DFT results

orthorhombic Ba2Cu5Si2 [Cmcm] by r2SCAN => enthalpy of formation -0.2 eV atom⁻¹
orthorhombic Hf3OsSi3 [Cmcm] by r2SCAN => enthalpy of formation -0.8 eV atom⁻¹
tetragonal TiNbWPb [P4/nmm] by r2SCAN => enthalpy of formation 0.0 eV atom⁻¹
tetragonal tin(II) sulfate [I41/amd] by HSE06 => enthalpy of formation -1.3 eV atom⁻¹ [lab value: SnSO4 (Pnma): formation enthalpy -887 kJ/mol (298.15 K)]
monoclinic Al3SbBr6 [P21] by r2SCAN => enthalpy of formation -1.0 eV atom⁻¹
monoclinic LiCaAlP2 [P2/m] by r2SCAN => enthalpy of formation -1.1 eV atom⁻¹
orthorhombic Gd7HfV7SiO32 [I222] by HSE06 => enthalpy of formation -3.1 eV atom⁻¹
orthorhombic MoReIr2 [Cmcm] by r2SCAN => enthalpy of formation -0.4 eV atom⁻¹